Simulation summary

* HCOOH(a) → CHOH(a) + O(a) on Ir(111) precovered with 1.9 hexafluoroacetylacetonato ligands/nm², 1.61 nm² cell, hfac: hexafluoroacetylacetonate: rev-vdW-DF2 O-C distance in the transition state (breaking bond) 1.97 Å, magnitude of the transition state's imaginary frequency (rigid slab) 333 cm-1, net Bader charge on the adsorbate in the transition state -0.42 e, zero-point correction to the forward barrier -0.03 eV